## dangling bond on a Ga atom back-bonded to two As and one O, near the interface between Al2O3 and In0.5Ga0.5As(001) terminated by cations, 0.5 Å into the In0.5Ga0.5As from interface 2, the lower cation-terminated (001) face of In0.5Ga0.5As against Al2O3, total charge -1, reaction: Ga-H → bare Ga + H in a nearby bond
DFT (r2SCAN) results
remark: one path at one site in one model; the bonds that change differ from those named; not checked against measurements
energy of the initial state relative to the neutral passivated site alone and an electron at the conduction edge of In0.5Ga0.5As: 0.87 eV
energy of the transition state relative to the neutral passivated site alone and an electron at the conduction edge of In0.5Ga0.5As: 2.14 eV
energy of the final state relative to the neutral passivated site alone and an electron at the conduction edge of In0.5Ga0.5As: 1.72 eV